Formula & Space group & System & Theory & Remark & Result \\
\hline
a-InGaZnO₄ (low density, 5.24 g/cc) & - & O atom (bonded to 2 Ga and 2 Zn; 2.84 Å from the defect) at an O vacancy holding one H (charge +1; as H on metal; the missing O was bonded to 2 Ga and 1 Zn; nearest metals Ga at 1.8 Å, Zn at 2.0 Å, Ga at 2.7 Å, Zn at 3.1 Å and Zn at 3.6 Å) & r2SCAN & such values missed their lab check; a learned potential made the glass & C_Q (e²qQ/h) of ¹⁷O 2.39 MHz; quadrupole asymmetry parameter η 0.66 \\
Si-H cleavage by OH⁻(aq) in SiH(SiH₃)₂-H (cluster model for Si) & - & 2 further explicit waters, etchant at 1 mol/L, associative path & r2SCAN-D4/SMD//B3LYP-D4 & this method missed its lab check; rough, as its top isn't a saddle & activation free energy at 25 °C (largest rise from the reactants or any earlier minimum) 58.2 kJ/mol; log10 of the per-bond transition state theory rate in s⁻¹ at 25 °C in 1 M etchant 2.6 \\
a-TiO₂ with a surface OH coverage of 4.1 per nm² & - & reaction [C4H9S]* + Ru(tmm)(CO)3 → [C4H9S]Ru(tmm)(CO)2* + CO (Ru(tmm)(CO)3 = tricarbonyl(trimethylenemethane)ruthenium) at a full inhibitor layer of butanethiol (bound by BuSH + OH* → C4H9S* + H2O; 2.7 per nm²), 1.46 nm² cell & rev-vdW-DF2//r2SCAN+rVV10 & not checked against measurements; one patch of a glass that a learned potential made & reaction energy from the separated reactants to the adsorbed products 0.54 eV; ΔEr for non-interacting reactants going to non-interacting products 0.51 eV \\
monoclinic O₂Zr & - & germanium dopant on a zirconium site (Ge_Zr) & r2SCAN with HSE06 band edges & the carriers may be the host's own; a charge may not be stable; a further charge may be stable & highest stable charge state 2 e \\
Al₇N₈Sc & Cm & zirconium dopant on an aluminum site (Zr_Al), an ordered alloy, on the 2a site with 4 N neighbours at a mean 1.91 Å & r2SCAN with HSE06 band edges & this method missed its lab check on levels & zero-phonon line (ZPL) for hole capture at q = 0 4.31 eV; Franck–Condon shift for hole capture at charge 0 0.83 eV; mean phonon energy ħω for hole capture at q = 0 73 meV; lower bound on the HR factor for hole capture at charge 0 11.3; classical hole capture barrier (q = 0) 3.66 eV; PL band width W(300 K) for hole capture by the 0 state 0.62 eV \\
clean Mo(110) & - & C atom (bonded to 2 H, C and Ga) of intact adsorbed GaEt3, coverage 0.89 per nm² & RPBE ΔSCF on r2SCAN+rVV10 geometries & its lab check passed, but had no case like this; at best metastable, as a reacted form is lower & Fermi-referenced C 1s XPS binding energy calibrated to a single measured peak 283.77 eV \\
reaction In(O)H(g) + e⁻ → InO⁺(g, loosely bound complex) + H⁻(g) + e⁻ & - & - & B2GP-PLYP-D3(BJ)//ωB97X-D3(BJ) & not checked against measurements & thermochemical threshold at 0 K 10.82 eV \\
reaction cyclo[CCHCHCHCHCH]* → cyclo[CCCHCHCHCH]* + H* on Si-terminated hexagonal MoSi2(10-11) & - & - & optB88-vdW//rev-vdW-DF2 & not checked against measurements & reaction energy relative to isolated adsorbed species, without coadsorbate interactions -0.40 eV \\
InP & F-43m & (110) antiphase boundary, after sliding sideways from the ideal structure, under 3% compressive strain along the plane's normal, counting the work against that constant stress & r2SCAN & - & expansion normal to the fault plane 0.003 Å \\
clean NiSi(010) slab (Miller indices referred to the Pnma cell with b shortest) & - & surface Ni atom (bonded to 4 Si, and to C of the adsorbate; 0.1 Å above the adsorbate-free surface's top heavy atom) beside reacted hexafluorobutadiene (split into C4F5 (on Ni and Si) and F (on Si)), coverage 0.89 per nm² & RPBE ΔSCF on r2SCAN+rVV10 geometries & its lab check passed, but had no case like this; the thin slab distorts; the surface is metastable, as it has a lower form; its calibration, in a metal, may not carry over; other products may be lower & Fermi-referenced Ni 2p3/2 XPS binding energy calibrated to a single measured peak 853.22 eV \\
rutile TiO₂ codoped with 1 Al_Ti and 1 P_Ti per 16 f.u. & - & lowest arrangement found, stress-free, space group P1 & r2SCAN+rVV10 & not checked against measurements; the rutile cell can't hold a distortion that may lower it & effective number of nearest neighbors around Al 6; maximum Al displacement from the ideal position 0.04 Å; average P–ligand bond length 1.554 Å; shortest bond distance involving phosphorus 1.549 Å; effective number of nearest neighbors around P 4; maximum P displacement from the ideal position 0.66 Å \\
bare Cu(111) & - & Mo atom (in Cl4Mo; bonded to 4 Cl, and to 3 Cu of the surface) of the adsorbed product of the step MoCl5 → MoCl4* + Cl*, coverage 1.14 per nm² & RPBE ΔSCF on r2SCAN+rVV10 geometries & not checked against measurements; the product may have lower forms; about the mean of a spin-split line; less sure for a transition metal in a compound & Mo 3d5/2 binding energy plus the adsorbate-free surface's work function minus the 3d5/2 binding energy of Mo bonded to 6 C in gaseous molybdenum hexacarbonyl -2.08 eV \\
gas-phase oxidative addition Ru(C2H5)Cp(CO) + CH3OH → RuH(C2H5)(CH3O)Cp(CO) & - & - & ωB97X-D3(BJ) & - & Hirshfeld atomic charge on ruthenium in reactant 1 0.29 e; r(O-H) for the reacting bond of reactant 2 0.96 Å; Mayer bond order (MBO) of the reactive O–H bond in the second reactant 0.98; q(O) (Hirshfeld, second reactant) -0.26 e \\
freestanding (110)-oriented monoclinic HfO₂ (P21/c) thin film with a thickness of 8 cation layers & - & with 4 H2O taken up on each face per 38 Å² cell & r2SCAN+rVV10 & not checked against measurements & average bond length d_avg in cation layer 1 from the surface (mean of both sides of the slab) 2.122 Å; average bond length d_avg in cation layer 2 from the surface (mean of both sides of the slab) 2.124 Å; average bond length d_avg in cation layer 3 from the surface (mean of both sides of the slab) 2.126 Å; average bond length d_avg in cation layer 4 from the surface (mean of both sides of the slab) 2.126 Å \\
interstitial Ru solute atom in amorphous Si:H with c_H = 10 at.% & - & Fermi level at mid-gap & PBEsol on r2SCAN geometries & not checked against measurements; a learned potential made the glass & energetically favoured charge state 0.00 e \\
diamond cubic Si & Fd-3m & interstitial Nb, charge +1, spin 1, about C3v symmetry, nucleus: Si with 4 Si at 2.35 to 2.36 Å, 4.52 Å from the atom with the most spin, mean of 3 alike & r2SCAN on HSE06 geometries & sensitive to the k-mesh & Voronoi spin population of the atom 0.003 electrons \\